Simulation summary

orthorhombic Li₅CdAg₆Sn₄ (Fmm2, No. 42), ε_[001] = -3%, uniaxial
functional: PBE
volume: 18.7 Å³ per atom

tetragonal Y₃Si₆N₁₁ (P4bm, No. 100)
functional: PET-OMAD-S (machine-learned potential)
volume: 11.9 Å³ per atom

cubic CsBr (Pm3̄m, No. 221), constrained to the TlBr lattice
functional: PET-MAD-S 1.6 (machine-learned potential)
bulk modulus: 42 GPa
lab value: unstrained CsBr (cesium chloride, Pm-3m): bulk modulus = 15.93 GPa (single crystal, from stiffness constants)

monoclinic ordered WS₀.₇₅Te₁.₂₅ (Pm, No. 6), ε_[010] = +1%, uniaxial
functional: rev-vdW-DF2
density of states within about 0.4 eV of the Fermi level: 0.285 states/eV per atom
energy relative to the unstrained cell: 1.049 meV/atom
uniaxial stress, positive in tension: 1.360 GPa